Simulation summary

formula & symmetry & system & theory & remark & result \\
\hline
zircon-type hafnium(IV) silicate & - & Ti substitutional on Hf, charge -2, spin 1, about Cs symmetry, nucleus: Ti with 8 O at 2.12 to 2.71 Å, part of the defect and with the most spin & DD-PBE0 on HSE06 geometries & not checked against measurements & nuclear quadrupole coupling constant CQ of ⁴⁷Ti -42.2 MHz \\
the aqueous cleavage of the Ge-O bond of GeF3-OSi(OH)3 (a cluster model of a silicate of Ge) by OH⁻ & - & 3 further explicit waters, etchant at 1 mol/L, associative path & ωB97M-V/C-PCM//B3LYP-D4 & this method missed its lab check & complexation free energy at 25 °C (reactant complex minus separated reactants) -33.3 kJ/mol; relative Gibbs energy of intermediate 1 (adduct, 25 °C, separated reactants = 0) -71.7 kJ/mol; second-intermediate free energy referenced to the free reactants (adduct, 25 °C) -147.3 kJ/mol; ΔG‡ for Ge-O bond formation via TS3 measured from the separated reactants at 25 °C -128.4 kJ/mol; Gibbs free energy change for forming the third intermediate (adduct) from the isolated reactants at 25 °C -138.8 kJ/mol; G_rel of the 4th intermediate (adduct, 25 °C, separated reactants as reference) -101.5 kJ/mol \\
MgZnO₂ & Pmc2₁, No. 26 & Sn substitutional on Zn, ordered alloy & r2SCAN meta-GGA & - & N_unpaired (q = +2) 0.0; N_unpaired (q = +1) 1; N_unpaired (q = 0) 0.0; local magnetic moment on the Sn atom in charge state +1, within its PAW sphere 0.18 μ_B \\
m-zirconium(IV) oxide & - & Si substitutional on Zr neighboring a Sr substitutional on Zr, charge -1, spin 1/2, about C1 symmetry, nucleus: Zr with 7 O at 2.08 to 2.27 Å, 2.27 Å from the atom with the most spin & DD-PBE0 on HSE06 geometries & this charge is never the stable one; the isotropic part lacks core polarization & ⁹¹Zr anisotropic hyperfine coupling constant b (A∥ = a + 2b) -0.37 MHz \\
bare Al(111) & - & O atom (in C4O4W; bonded to C; one of 4 alike) of the adsorbed product of the step W(CO)5* → W(CO)4* + CO* (earlier: W(CO)6 dissociates at its bond to CO), coverage 0.91 per nm² & RPBE ΔSCF on r2SCAN+rVV10 geometries & its lab check passed, but had no case like this; the product may have lower forms; a charge-transfer final state, so the main line may lie higher & O 1s binding energy (referenced to the Fermi level, calibrated to one measured line) 532.25 eV \\
bare β-Si3N4(0001) & - & surface Si atom (bonded to 3 N, and to F of the adsorbate; 0.3 Å below the adsorbate-free surface's top heavy atom; one of 3 alike) beside the adsorbed product of the step WF5* → WF4* + F* (earlier: WF6 dissociates at its bond to F), coverage 0.67 per nm² & r2SCAN on r2SCAN+rVV10 geometries & the surface is metastable, as it has a lower form; the product may have lower forms & ground-state QTAIM charge of Si 3.11 e; Bader charge of Si with the core hole (hole charge included) 3.10 e; full span of initial-state Si 2p3/2 XPS shifts within the set of like atoms (highest − lowest) 0.43 eV \\
product complex of the gas-phase oxygen transfer MoBr4 + N2O → MoOBr4 + N2 & - & spin multiplicity 3 & ωB97M-V//ωB97X-D3(BJ) & not checked against measurements & ΔH(298 K) relative to separated reactants -227.3 kJ/mol \\
self-supporting (101)-cut sheet of tetragonal anatase (I41/amd) TiO₂ made up of 6 layers of cations & - & p(2×1), clean surfaces, 1 Y on Ti sites plus 1 H interstitial per 39 Å², dopants in the central layers & r2SCAN+rVV10 & not checked against measurements & average ECN of Y 5.8; mean distance from Y to its bonded neighbours 2.171 Å; avg. Y partial charge (Bader) 2.25 e; shortest Y–H distance 2.75 Å; avg. bond-vector change (far from dopants) 0.02 Å \\
a Si vacancy near the interface of HfO2/SiO2 on Si0.5Ge0.5(001) strained to Si & - & 7.4 Å into the Si0.5Ge0.5 from interface 1, the upper (001) face of Si0.5Ge0.5 against SiO2, at a site bonded to 4 Si & HSE06 hybrid DFT & one site in one model; one charge is only metastable; the defect moves or rebonds away from this site; a nearby site is lower; a lower state of another sort isn't counted; its rebonding leaves an atom further out short of a bond; not converged with the cell's size; this method missed its lab check & trap energy ET − EV for the -1/-2 transition, with respect to the Si₀.₅Ge₀.₅ valence band -0.57 eV; CTL (-1/-2) depth below the Si₀.₅Ge₀.₅ CBM 1.31 eV; defect level (-1/-2) above EV of a-SiO₂ 3.94 eV; trap depth below the conduction band of amorphous SiO₂, -1/-2 transition 3.54 eV; defect level (-1/-2) above EV of a-HfO₂ 3.16 eV; trap depth below the conduction band of amorphous HfO₂, -1/-2 transition 2.40 eV \\
α-Al2O3 & R-3c & Cl on O's site next to Si on Al's site, charge -1, spin 1/2, about C1 symmetry, nucleus: Al with 6 O at 1.87 to 2.21 Å, 2.48 Å from the atom with the most spin & r2SCAN on HSE06 geometries & - & aluminum-27 nuclear quadrupole coupling eQV_zz/h 0.93 MHz; spin-up minus spin-down electron count in the atom's Voronoi cell 0.046 electrons \\
gas-phase reaction InF3(SMe2) → InF3 + Me2S & - & - & ωB97M-V//PBE0-D3(BJ) & this method missed its lab check & ΔrG (700 K, 1 bar) 19 kJ/mol \\
hafnium zirconate (HfZrO₄) & Pc, No. 7 & La substitutional on Hf neighboring a W substitutional on Hf, polar orthorhombic phase, Hf and Zr in alternate (001) planes, charge -1, spin 1, about C1 symmetry, nucleus: Zr with 7 O at 2.01 to 2.34 Å, 3.44 Å from the atom with the most spin & r2SCAN on HSE06 geometries & hardly checked against measurements for such a metal; the isotropic part is numerically unsure by about 3 MHz; the isotropic part lacks core polarization; in a test radical the isotropic part was over 25% off the all-electron value & isotropic ⁹¹Zr HFCC -3.97 MHz \\
reactant complex of the gas-phase oxidative addition MoHCp(CO)2 + CH3CH2I → MoH(C2H5)CpI(CO)2 & - & 2S+1 = 1 & r2SCAN-D4//ωB97X-D3(BJ) & not checked against measurements & ΔH(298 K) relative to separated reactants -106.4 kJ/mol \\
non-crystalline In-Zn oxide of metal composition In:Zn = 1:2 & - & O atom (bonded to 1 In and 3 Zn; 3.13 Å from the defect) at an O vacancy with one H 4.2 Å away (charge -1; as H on metal; the missing O was bonded to 2 In and 2 Zn; the metals nearest to the vacant site are In at 1.6 Å, Zn at 2.0 Å, Zn at 2.5 Å, In at 3.1 Å and Zn at 3.3 Å) & HSE06 on r2SCAN geometries & such values missed their lab check; a learned potential made the glass; it may ionize in a larger cell; metals trap two of the electrons, and in HSE06 such forms are almost never as stable as charge +1 & ¹⁷O quadrupolar coupling constant C_Q -2.51 MHz \\
bare (110)-oriented RuAl surface & - & ordered monolayer of the carboxylic acid C12H22O2 (R-COOH → RCOO* + ½ H2, R = undec-10-enyl), 3.19 × 10¹⁴ molecules/cm², 2 per cell & r2SCAN+rVV10 on rev-vdW-DF2 geometries & not checked against measurements; r2SCAN+rVV10's magnetism here may be an artefact & average reaction energy per adsorbate (uncoated surface and gas as reference, negative = favourable) -2.14 eV; surface work function prior to functionalisation 4.81 eV \\
sinoite (disilicon dinitride oxide) & - & F substitutional on O neighboring a Si vacancy, q = -2, point group C1 & r2SCAN meta-GGA & - & length of the defect's F-Si bond 1.579 Å; net μ_spin 1 μ_B \\
Si(100)-(2×1), with one H on each dimer atom, then modified (added HCl: 3.4 per nm²) & - & recoil ejection of Cl from the surface, kick along the outward normal to the Cl atom, which has 1 Cl-Si bond to the surface and is outermost, 1.18 nm² cell at 0 K, one trajectory after a recoil of 4.685 eV, the departing fragment being the kicked atoms with any ligands that hung on them, less any that have broken away & r2SCAN molecular dynamics & - & retarding force on the leaving fragment at 10.31 fs 2.06 eV/Å; retarding force on the leaving fragment at 22.53 fs 2.52 eV/Å; retarding force on the leaving fragment at 37.93 fs 2.62 eV/Å; retarding force on the leaving fragment at 59.93 fs 2.77 eV/Å; retarding force on the leaving fragment at 136.93 fs 1.52 eV/Å \\
amorphous In-Ga oxide (In:Ga = 1:2) & - & Ga atom (bonded to 4 O; 3.97 Å from the defect) at an O vacancy holding one H (charge +1; as H on metal; the missing O was bonded to 1 In and 2 Ga; nearest metals Ga at 1.9 Å, In at 2.2 Å, Ga at 2.3 Å, Ga at 3.1 Å and Ga at 3.7 Å) & HSE06 on r2SCAN geometries & such values missed their lab check; a learned potential made the glass & gallium-71 quadrupolar coupling C_Q 6.7 MHz \\
bare (0001)-oriented ruthenium surface & - & ordered monolayer of the phosphonic acid C10H6F17O3P (R-PO(OH)2 → RPO3H* + ½ H2, R = 1H,1H,2H,2H-perfluorodecyl), 2.27 × 10¹⁴ molecules/cm², 1 per cell & r2SCAN+rVV10 on rev-vdW-DF2 geometries & this kind of calculation missed its lab check; such changes were mostly too negative & work-function modification Δϕ due to the coating -0.74 eV \\
hafnium-doped Ga₂O₃ in the α (R-3c) phase (Hf on 3.12% of Ga sites, 1.3×10²¹ Hf atoms per cm³) & - & neutral dopants arranged periodically, fixed undoped r2SCAN cell, without spin-orbit interaction & HSE06 on r2SCAN geometries & this method missed its lab check & EF − EV 5.902 eV; m*e,opt 0.421 m0; ħω_p 2.06 eV \\
InAlP₂ & P4̄m2, No. 115 & Si substitutional on Al & DD-RSH-CAM & - & nearest-neighbour Si–P distance, charge state 0 2.31 Å; displacement of Si from the lattice site in charge state 0 0.08 Å \\
aqueous cleavage of the Si-Sb bond of SiH2(OH)-SbH2 (a cluster model of antimony-doped silicon) by water (helped by H3PO4) & - & explicit solvation by 3 extra waters, 1 molar etchant, direct channel, not via an adduct & LC-ωPBE-D3(BJ)/SMD//B3LYP-D4 & this method missed its lab check & overall free-energy barrier ΔG‡ (25 °C, largest climb from the reactants or any earlier minimum) 78.1 kJ/mol; lg(k/s⁻¹) per bond from Eyring theory at 25 °C and c(etchant) = 1 mol/L -0.9 \\
interstitial O near the interface of SiO2 on Si(001) (model 2) & - & 1.5 Å into the Si from interface 1, bonded to 2 Si at charge 0 & TASK & one site in one model; shallow levels aren't counted & stable charge state throughout the Si band gap 0.00 e \\
chlorine-assisted abstraction N₂H₄* + Cl* → NH₂NH* + HCl* on Ir(111) precovered with 7.8 Cl per nm² & - & in-plane cell area 1.03 nm² & harmonic transition-state theory on r2SCAN+rVV10//rev-vdW-DF2 & the same calculation in rev-vdW-DF2 missed its lab check on clean surfaces' barriers; the layer rearranges into a higher form than its reference, and a lower one may exist; the barrier may be too high, as the path starts above the reactants' lowest state; the search may have missed a lower arrangement of the layer & base-10 logarithm of the per-site forward rate constant in s⁻¹ at 200 °C and unit coverages 1.8; base-10 logarithm of the per-site forward rate constant in s⁻¹ at 300 °C and unit coverages 3.9; base-10 logarithm of the per-site forward rate constant in s⁻¹ at 400 °C and unit coverages 5.4 \\